CaMg2WO6 (R3) by r²SCAN+D3(BJ) => volume 11.4 Å³ per atom
CdHg3S2Te2 (#160) by vdW-DF2 => volume 34.9 Å³ per atom